- Ni₂PdP [No. 63]: r2SCAN volume 12 Å³ per atom